CoCl2, sheet by DFT-PBEsol => electron work function 6.03 eV
Co3NiSiSn in P3m1 by DFT (LDA) (remark: doubtful: it includes the strain energy of another functional's geometry) => ΔH_f -0.22 eV atom⁻¹